{"formula": "BiGeNbSe6", "sg": "P-1", "xc": "r2SCAN+rVV10", "volume [Å³ per atom]": 26}
{"formula": "FLa3O4", "sg": "R-3m", "xc": "r2SCAN meta-GGA", "volume [Å³ per atom]": 17}
{"formula": "BaLaO2", "sg": "C2/m", "xc": "r2SCAN meta-GGA", "volume [Å³ per atom]": 22}
{"formula": "AlBiK", "sg": "I41/amd", "xc": "r2SCAN meta-GGA", "volume [Å³ per atom]": 40}
{"formula": "AlIrO3", "sg": "Pc", "xc": "r2SCAN meta-GGA", "volume [Å³ per atom]": 10}
{"formula": "NY3", "sg": "P63/mmc", "xc": "r2SCAN meta-GGA", "volume [Å³ per atom]": 24}
{"formula": "Ga2Te", "sg": "P4/nmm", "xc": "r2SCAN+rVV10", "volume [Å³ per atom]": 24}
{"formula": "BFe2Tc", "sg": "I-4", "xc": "r2SCAN meta-GGA", "volume [Å³ per atom]": 11}
{"formula": "Co2HMnO6", "sg": "Cm", "xc": "r2SCAN meta-GGA", "volume [Å³ per atom]": 8}
{"formula": "CaO5Ti2", "sg": "P42/mnm", "case": "non-spin-polarized", "xc": "r2SCAN meta-GGA", "volume [Å³ per atom]": 12}
{"formula": "Ga2NTi2", "sg": "Cm", "xc": "r2SCAN meta-GGA", "volume [Å³ per atom]": 13}
{"formula": "Al3BiO6", "sg": "P21/c", "xc": "r2SCAN+rVV10", "volume [Å³ per atom]": 10}
{"formula": "B4Cr2TaV3", "sg": "I4/m", "xc": "r2SCAN meta-GGA", "volume [Å³ per atom]": 10}
{"formula": "RbLi3TiS4", "sg": "R3m", "xc": "HSEsol", "volume [Å³ per atom]": 25}
{"formula": "Ni2Pd3Cu2Ag", "sg": "P-4m2", "xc": "r2SCAN meta-GGA", "volume [Å³ per atom]": 13}
{"formula": "Al2Co2S5", "sg": "R3m", "xc": "r2SCAN+rVV10", "volume [Å³ per atom]": 17}